DFT results

* rock-salt TaC (space group Fm-3m): rSCAN calculated band-gap energy 0.00 eV